Calculated properties

When a 2D sheet of SSeZr (180°-twisted bilayer, S-on-S stacking) is calculated with HSEsol (remark: doubtful), the electron affinity χ is 5.1 eV.
We ran PBE+D3(BJ) on a 2D sheet of SeTeW (180°-twisted bilayer, Te-on-W stacking) (remark: doubtful) and found that its electron affinity χ is 4.4 eV.
We ran DFT-LDA on a 2D sheet of ordered In0.5Ga0.5S0.5Se0.5 (two monolayers stacked with a 180° twist, selenium over hollow sites) and found that its electron affinity χ is 4.9 eV.
When a 2D sheet of BiSbSe3 (two stacked monolayers, same orientation, selenium above deeper-lying selenium) is calculated with r2SCAN+rVV10 (remark: doubtful), the electron affinity χ is 4.9 eV.
When a 2D sheet of InTe (180°-twisted bilayer, Te-on-Te stacking) is calculated with HSE03, the electron affinity χ is 3.8 eV.
We ran PBE+D3(BJ) on a sheet of WSSe (two layers, parallel, S over W) (remark: doubtful) and found that its electron affinity χ is 3.3 eV.
When a 2D sheet of InS (bilayer, parallel stacking, S over S) is calculated with DFT-LDA, the electron affinity χ is 5.0 eV.
We ran PBE+D3(BJ) on a 2D sheet of ordered In0.5Ga0.5Te (180°-twisted bilayer, Te-on-Ga stacking) (remark: doubtful) and found that its electron affinity χ is 4.1 eV.
When a sheet of Sb2SeTe2 (two layers, parallel, Se over a deeper Te) is calculated with HSE06@PBE (remark: doubtful), the electron affinity χ is 3.9 eV.
When a 2D sheet of Se2W (parallel-stacked bilayer, Se on top of W) is calculated with DFT-LDA (remark: doubtful), the electron affinity χ is 4.0 eV.
We ran DFT-LDA on a 2D sheet of S2W and found that its electron affinity χ is 3.7 eV.
We ran PBE+D3 on a 2D sheet of ordered In0.5Ga0.5Se (remark: doubtful) and found that its electron affinity χ is 4.5 eV.
We ran DFT (r2SCAN) on a 2D sheet of GeSe (parallel-stacked bilayer, Ge on top of Se) (remark: doubtful) and found that its electron affinity χ is 4.2 eV.
We ran hybrid DFT (HSE06) on a 2D sheet of MoSe2 (two monolayers stacked with a 180° twist, selenium over hollow sites) and found that its electron affinity χ is 3.8 eV.
When a 2D sheet of GaSe (180°-twisted bilayer, Se-on-Ga stacking) is calculated with DFT-LDA, the electron affinity χ is 4.4 eV.
When a 2D sheet of S2Sn is calculated with hybrid DFT (HSE06), the electron affinity χ is 4.9 eV.
When a 2D sheet of I2Pb (parallel-stacked bilayer, I on top of Pb) is calculated with SCAN, the electron affinity χ is 3.9 eV.
We ran optB88-vdW on a 2D sheet of Sb2Se3 (double layer, interlayer rotation 180°, Se over a subsurface Se site) and found that its electron affinity χ is 5.1 eV.
We ran DFT (r2SCAN) on a 2D sheet of ordered GaSe0.5S0.5 (remark: doubtful) and found that its electron affinity χ is 3.8 eV.
When a 2D sheet of ordered In0.5Ga0.5S (180°-twisted bilayer, S-on-In stacking) is calculated with rVV10 (remark: doubtful), the electron affinity χ is 5.1 eV.
When a 2D sheet of InSe (parallel-stacked bilayer with Se in the hollow position) is calculated with PBE+D3(BJ), the electron affinity χ is 4.6 eV.
When a 2D sheet of MoSSe (parallel-stacked bilayer, S on top of Mo) is calculated with rev-vdW-DF2 (remark: doubtful), the electron affinity χ is 3.9 eV.
When a sheet of In2SeS (two layers, parallel, Se over S) is calculated with PBE+D2 (remark: doubtful), the electron affinity χ is 4.9 eV.
We ran PBE+D3(BJ) on a 2D sheet of GaS (180°-twisted bilayer, S-on-S stacking) and found that its electron affinity χ is 3.8 eV.